Within HSE06 hybrid DFT, Bi<sub>3</sub>LiO<sub>6</sub> in R-3 is found to have a calculated band gap of 3.11 eV.

AlCrO<sub>3</sub> in R-3 was studied in r2SCANh, where its r2SCANh band gap equals 4.78 eV.